First-principles data

wz-Al0.67Sc0.33N with a cation-site La concentration of 8.33%, (0001) film, ε_xx = ε_yy = +1%, single SQS cell (Al28Sc16La4N48) by HSE06 on r2SCAN+rVV10 geometries (remark: this method missed its lab check) -> theoretical band gap (counting any defect levels) 3.8 eV
SrSnO3 perovskite, epitaxial (001) film, in-plane biaxial strain of +3%, orthorhombic Pnma by HSE06 on r2SCAN+rVV10 geometries (remark: not checked against measurements) -> theoretical band gap 3.2 eV
polar orthorhombic ZrO2 doped with 6.25% Si (cation-site basis), dopant-ordered by filling adjacent cation planes perpendicular to the Pca2_1 c axis in turn, supercell of Zr30Si2O64, σ_ij = 0 for all components by r2SCAN (remark: not checked against measurements) -> theoretical band gap (counting any defect levels) 4.1 eV
Hf0.5Zr0.5O2 with the tetragonal P42/nmc structure, on a (101) polar-phase template at 0% epitaxial strain, in its own energetically favored orientation, one Hf16Zr16O64 quasirandom configuration by r2SCAN+rVV10 (remark: not checked against measurements) -> theoretical band gap 4.8 eV
4-layer WSe2 vdW stack with AbA/BcB/CaC/AcA interlayer registry, stacking order: bottom → top, anions: uppercase by LDA (remark: not checked against measurements) -> theoretical band gap 1.0 eV
B1-phase Al0.83Sc0.17N with Ga occupying 33.3% of cation sites, relaxed lattice parameters and positions (zero stress), one Al24Ga16Sc8N48 SQS, no configurational averaging by r2SCAN+rVV10 (remark: the same calculation in HSE06 missed its lab check) -> theoretical band gap (counting any defect levels) 2.9 eV
cation-anion co-doped ZrO2 (Nb on 12.5% of metal sites, N on 6.25% of anion sites) in the antipolar orthorhombic Pbca phase, relaxed lattice parameters and positions (zero stress), one Zr28Nb4O60N4 SQS, no configurational averaging by HSE06 on r2SCAN+rVV10 geometries (remark: not checked against measurements) -> theoretical band gap (counting any defect levels) 3.7 eV
tetragonal P42/nmc HfO2 with Ta substituting 12.5% of the cation sites and N substituting 6.25% of the anion sites, relaxed lattice parameters and positions (zero stress), one Hf28Ta4O60N4 SQS, no configurational averaging by HSE06 (remark: not checked against measurements; the tetragonal cell is distorted, and is tetragonal only on average) -> theoretical band gap (counting any defect levels) 4.7 eV
the 180° domain wall on (10-10) in R3c LiTaO3, the X wall by HSE06 on r2SCAN+rVV10 geometries (remark: not checked against measurements) -> theoretical band gap (of a single domain, on the supercell's k-mesh) 5.4 eV, theoretical band gap (with the walls, on the supercell's k-mesh) 5.0 eV, valence band edge relative to a single domain's 0.04 eV, conduction band edge relative to a single domain's -0.35 eV
the 180° domain wall on (10-10) in wurtzite AlN, the zigzag inversion boundary IDB* by HSE06 on r2SCAN+rVV10 geometries (remark: not checked against measurements; small changes of the gap are unreliable) -> theoretical band gap (of a single domain, on the supercell's k-mesh) 5.6 eV, theoretical band gap (with the walls, on the supercell's k-mesh) 5.5 eV, valence band edge relative to a single domain's 0.09 eV, conduction band edge relative to a single domain's -0.03 eV
wurtzite-structure GaN containing 12.5 at.% calcium and 12.5 at.% hafnium relative to total cations, relaxed lattice parameters and positions (zero stress), one Ga36Ca6Hf6N48 SQS, no configurational averaging by HSE06 (remark: this method missed its lab check) -> theoretical band gap (counting any defect levels) 2.4 eV
Hf0.5Zr0.5O2 in the polar orthorhombic Pca2_1 structure with Y replacing 6.25% and Gd replacing 6.25% of the cations, charge-balanced by vacancies on 3.12% of the O sites, σ = 0, Hf14Zr14Y2Gd2O62 SQS (one configuration), homogeneous P reversal through Pbcm, O anions traversing the metal planes by HSE06 on r2SCAN+rVV10 geometries (remark: 4f levels left out) -> theoretical band gap (at the transition state) 4.8 eV
tetragonal Hf0.5Zr0.5O2 in P42/nmc with La at 6.25% and Sc at 6.25% of the cation sites and O vacancies at 3.12% of the O sites for charge neutrality, relaxed lattice parameters and positions (zero stress), one Hf14Zr14La2Sc2O62 SQS, no configurational averaging by HSE06 (remark: not checked against measurements; the tetragonal cell is distorted, and is tetragonal only on average) -> theoretical band gap (counting any defect levels) 5.6 eV
Sn-doped rutile TiO2 (1 Sn replacing Ti in 16 formula units), stress-free, space group Cm by PBEsol (remark: not checked against measurements) -> theoretical band gap 1.9 eV
In-substituted AlN in the layered hexagonal phase, kept flat, with In at 8.33% cation-site occupancy, film constrained in plane to the (0001) net of the wurtzite phase, equibiaxial strain +1%, alloy modeled by one Al44In4N48 SQS by HSE06 on r2SCAN+rVV10 geometries (remark: this method missed its lab check) -> theoretical band gap (counting any defect levels) 4.2 eV
parallel-stacked BN bilayer with the top-layer anions directly above the bottom-layer cations, anion sites in capitals, lowest plane first, at a biaxial strain of -1% by HSE06 on r2SCAN+rVV10 geometries (remark: not checked against measurements; the conduction edge is a shallow state that may depend on the vacuum's width) -> theoretical band gap 5.7 eV